otherwise H-covered Si(001)-2×1 with rebonded SB steps, reaction In(CH3)3(g) → In(CH3)2* + CH3* (dissociative adsorption) at two neighbouring rebonded atoms at a step's foot (bare Si and bare Si), 4.73 nm² cell / r²SCAN+rVV10 / In-Si distance at the transition state (a bond that the reaction forms): 3.15 Å / C-Si distance at the transition state (a bond that the reaction forms): 2.79 Å / In-C distance at the transition state (a bond that the reaction breaks): 2.36 Å / lower bound on the transition state's imaginary frequency: 306 cm-1